[hybrid DFT (HSE06)] Ag_Mo point defect in suspended monolayer 2H-MoTe2 (remark: such sites, shapes and spins missed their lab check): nearest-neighbor Ag–Te distance in charge state -2 = 2.76 Å, Bader net charge on silver in charge state -2 = 0.09 e